| Crystal | Method | C-N distance in the transition state (breaking bond) [Å] | Magnitude of the transition state's imaginary frequency (rigid slab) [cm-1] | Net Bader charge on the adsorbate in the transition state [e] | Zero-point correction to the forward barrier [eV] |
|---|---|---|---|---|---|
| the reaction CH3N(CH)CHC(CH2)O* → CH3NCHC(CH2)O* + CH* on Ni/Si-terminated NiSi(010) (axes b < a < c) | rev-vdW-DF2 | 2.34 | 312 | -2.94 | -0.14 |